triclinic C11H24Cl6In2Te2 (space group P-1, no. 2) was studied in HSE06+D3, where its theoretical lowest direct bandgap equals 4.642 eV.
Within GGA-PBEsol, trigonal ClCsGeO6 (space group P312, no. 149) (remark: doubtful: two programs disagree under PBEsol) is found to have a theoretical lowest direct bandgap of 1.998 eV.